Computed values

formula & symmetry & system & method & remark & result \\
\hline
InGaAs$_2$ & #166 & +1.5% biaxial strain in the (11-20) plane, other dimensions held & CHGNet 0.3.0 (machine-learned potential) & - & total energy per atom referenced to zero strain -6.142 meV/atom; avg. in-plane stress (+ = tension) 0.706 GPa \\
HfZrPt$_2$Pd$_4$ & #123 & -0.8% biaxial strain in the (110) plane & GGA-PBEsol & - & total energy per atom referenced to zero strain 2.037 meV/atom; avg. in-plane stress (+ = tension) -2.654 GPa \\
PbTi$_2$SnO$_6$ & #38 & -1% uniaxial strain along [100] & GGA-PBEsol & - & total energy per atom referenced to zero strain 0.395 meV/atom; uniaxial stress σ (positive in tension) -1.146 GPa \\
In3AlP2Sb2 & P3m1 & -1% biaxial strain in the (10-10) plane & GGA-PBEsol & - & total energy per atom referenced to zero strain 1.715 meV/atom; avg. in-plane stress (+ = tension) -1.009 GPa \\
MoN & P63/mmc & +2.4% uniaxial strain along [1-100], other dimensions held & r²SCAN & doubtful & total energy per atom referenced to zero strain 10.89 meV/atom \\
TiSi$_3$NbC$_5$ & #156 & -1% uniaxial strain along [0001] & CHGNet 0.3.0 (machine-learned potential) & - & total energy per atom referenced to zero strain 0.671 meV/atom; uniaxial stress σ (positive in tension) -1.539 GPa \\
Mg$_2$CrTaN$_4$ & #10 & +1.5% uniaxial strain along [100] & SevenNet-0 (machine-learned potential) & - & total energy per atom referenced to zero strain 1.615 meV/atom; uniaxial stress σ (positive in tension) 3.361 GPa \\
Nb$_3$VSe$_{10}$ & #6 & +1% biaxial strain in the (001) plane & r²SCAN+D3(BJ) & - & total energy per atom referenced to zero strain 1.484 meV/atom; avg. in-plane stress (+ = tension) 0.953 GPa \\